Computed values

AuInSb2 (P4mm) was studied in DFT (LDA) (remark: doubtful), where its mean carrier speed at the Fermi energy equals 8.815 10⁵ m/s.